We ran DFT (r2SCAN) on the F_O-Vac_Si associate in quartz (silica) [P3221] (charge state +1) and found that its QTAIM charge of a single O atom 4.5 Å away from the defect centre is -1.61 e, its QTAIM charge of a single O atom 4.7 Å away from the defect centre is -1.61 e, its QTAIM charge of a single O atom 4.8 Å away from the defect centre is -1.66 e, its QTAIM charge of a single Si atom 5.8 Å away from the defect centre is 3.22 e and its QTAIM charge of a single Si atom 5.9 Å away from the defect centre is 3.21 e.

We ran r²SCAN on r²SCAN+rVV10 geometries on an O atom (bonded to C and Si, and to Hf of the surface) of intact adsorbed SiMe3(OMe) on amorphous HfO2 with 6.7 OH groups/nm² (adsorbed at an areal density of 0.84/nm²) (remark: one small patch, and a learned potential made the glass) and found that its net Bader charge of the oxygen atom in the ground state is -1.38 e, its final-state Bader charge of O, including the core-hole charge is -0.80 e and its Bader electron gain ΔN of the adsorbate in response to core ionization (overestimates the transferred charge) is 0.12.

We ran r²SCAN on r²SCAN+rVV10 geometries on a surface O atom (bonded to 3 Al; accepting an H bond from O; 2.9 Å below the adsorbate-free surface's top heavy atom) beside intact adsorbed GaMe3 on amorphous Al2O3 with 7.2 OH groups/nm² (adsorbed at an areal density of 0.90/nm²) (remark: one small patch, and a learned potential made the glass; the surface is metastable, as it has a lower form; a bond of the surface opens) and found that its net Bader charge of the oxygen atom in the ground state is -1.63 e and its final-state Bader charge of O, including the core-hole charge is -0.94 e.

When an extra O atom in amorphous Ti42Si8N50 (in one cell, at the most stable site, with nearby atoms Ti 1.97, Ti 2.01, Ti 2.14, Ti 2.20 Å away) is calculated with DFT (r2SCAN) (remark: a learned potential made the glass), the Bader charge on O is -1.29 e, the est. partial vol. of O is 0.4 Å^3 and the greatest distance moved by a host atom (one of the titanium atoms) is 0.26 Å.

We ran DFT (r2SCAN) on Li on Zn's site next to interstitial H in InGaZnO4 [P2/m] (Ga and Zn ordered in rows, charge 0) and found that its QTAIM charge of a single O atom 1.4 Å away from the defect centre is -1.35 e, its QTAIM charge of a single O atom 1.7 Å away from the defect centre is -1.30 e, its 2-atom average of the O net atomic charge (Bader) at 2.4 Å from the defect center is -1.33 e, its QTAIM charge of a single O atom 2.6 Å away from the defect centre is -1.31 e, its QTAIM charge of a single Ga atom 2.9 Å away from the defect centre is 1.94 e and its QTAIM charge of a single Zn atom 2.9 Å away from the defect centre is 1.34 e.